We ran HISS on orthorhombic ordered Pd2Si0.5Ge0.5 (Imma, No. 74) and found that its V/N is 14.8 Å^3/atom.
We ran SevenNet-0 (machine-learned potential) on tetragonal RuNiGe (P4/nmm, No. 129) and found that its V/N is 13.4 Å^3/atom.
We ran PBEsol+D3(BJ) on Li2HgTe2 (I4/mmm) and found that its V/N is 27.3 Å^3/atom.
We ran SCAN+rVV10 on BaPdInGa (R3m) and found that its V/N is 26.2 Å^3/atom.